Computed values

Formula; Space group; System; Method; Remark; Result
reaction Al(CH3O)* → Al* + CH3O* on Al-terminated D023-ZrAl3(110); -; -; RPBE//rev-vdW-DF2; "the barrier may be far too high, as the top wasn't joined to the reactant; no saddle, as the path falls straight to the products"; energy of the proposed path's top above the adsorbed reactant 0.37 eV
SiH₃N(CH₃)₂ adsorbed on a Co/Si-terminated CoSi(100) slab already carrying 0.6 iPr-dad per nm²; -; 1.56 nm² cell, iPr-dad: 1,4-diisopropyl-1,4-diazabutadiene; optB88-vdW//rev-vdW-DF2; "the same calculation in rev-vdW-DF2 missed its lab check on clean surfaces; it may split as it lands"; adsorption energy (negative if bound) -1.95 eV
4H-carborundum; P6₃mc; (Sc_{Si}–Oᵢ) defect complex, 4H polytype, charge +1, spin 1, on the quasi-cubic site of Si, about C1 symmetry, nucleus: Si with 1 O at 1.68 Å and 3 C at 1.84 to 1.86 Å, 2.63 Å from the atom with the most spin; PBEsol on HSE06 geometries; "the ground state is unsure; the isotropic part lacks core polarization"; "isotropic ²⁹Si hyperfine coupling a -14.6 MHz; axial ²⁹Si hyperfine coupling b (A∥ = a + 2b) -1.90 MHz"
Y on W's site in amorphous W2C; -; mean over sites; r²SCAN; "not checked against measurements; a learned potential made the glass"; substitution energy (against bulk Y and bulk W) -0.14 eV
alpha-diarsenic triselenide; -; Ir_{As} defect, site 4e (3 × Se, mean bond length 2.43 Å); r2SCAN+rVV10 with HSE06 band edges; "a lower state may be missing; spin-orbit coupling matters here, and is left out; less sure for a partly filled d or f shell"; "transition level above valence band (0/-2) 1.36 eV; transition level below conduction band (0/-2) 0.64 eV"
TiSi2; Fddd; Os on Si's site; optB86b-vdW on r2SCAN geometries; not checked against measurements; solution energy (against bulk Os and bulk Si) 1.57 eV
slab model of the orthorhombic Pca21 HfO₂ (001) surface (free-standing, 6 cation layers); -; polar axis c, 1×2 cell, with 2 × (OH⁻ added on the positive face and H⁺ added on the negative face), doped with 2 N for O and 1 O vacancy per 52 Å² cell, dopants in the outermost cation layer at the polarization's positive face; r2SCAN on r2SCAN+rVV10 geometries; "not checked against measurements; includes a lasting rearrangement of the host"; solution energy (taking up NH3 and giving off H2O) 2.236 eV per N
monoclinic zirconium(IV) oxide; -; (Nb_{Zr}–Si_{Zr}) defect complex, charge +1, atom: Si with 4 O at 1.64 to 1.71 Å, part of the defect; HSE06 ΔSCF on r2SCAN geometries; "such values missed their lab check; the frozen core may make Si's shifts 10 to 20% too large"; core-level Si 2p binding-energy shift (relative to Si on Zr's site at charge 0) 0.01 eV
BCl3 adsorbed on bare WC(0001), ending in W; -; coverage 1.14 per nm², intact; r2SCAN+rVV10; at best metastable, as a reacted form is lower in r2SCAN+rVV10; "deformation energy of the surface 0.18 eV; deformation energy of the adsorbate 1.95 eV; interaction energy of the deformed adsorbate and surface -4.38 eV; nonlocal dispersion term of the adsorption energy -0.54 eV; zero-point energy change on adsorption 0.00 eV; highest harmonic wavenumber of the adsorbate 606 cm-1"
Hf_In near the a-HfO₂/a-In₂O₃ interface; -; interface 1, depth 3.0 Å into a-In₂O₃, 6 oxygen neighbors; r²SCAN; "one site in one model; one charge is only metastable; the glass itself may hold the carrier"; transition level above valence band of amorphous In2O3 (+2/+1) -0.23 eV
AlAs; F-43m; O on As's site at the Al core of the 30° Shockley partial, Burgers vector 1/6⟨112⟩, line along ⟨110⟩, glide plane (111), core structure: glide set, with its core atoms paired along the line, one defect per 16.1 Å of line; r²SCAN; "this method missed its lab check in Si; includes the potential of a charged line, which depends on the cell"; "binding energy to the dislocation (positive if they attract, charge +1) 1.11 eV; binding energy to the dislocation (positive if they attract, charge -1) 1.05 eV"
fivefold site of ScF₃(100); -; "ligand transfer F* + BCl3 → Cl* + BFCl2, which hands Cl to a top Sc atom (originally bonded to 5 F; already with 1 Cl in place of as many F), 1.62 nm² slab cell"; rev-vdW-DF2//r2SCAN+rVV10; "r2SCAN+rVV10 missed its lab check on barriers; a higher saddle may lie on the way; a lower path may exist; other bonds change too; the barrier may be largely the molecule's release from another site; the saddle covers only part of the step; the saddle may be that of another motion"; "activation barrier (from the adsorbed state) 0.84 eV; transition-state energy (relative to the separated reactants) -0.23 eV; reverse barrier (from an intermediate) 0.68 eV"